Calculated properties

ZrSiO<sub>4</sub> (space group I-4m2) by PBE -> ε(0) 35.9 [measured: ZrSiO4 (zircon, I41/amd): static permittivity 12.5]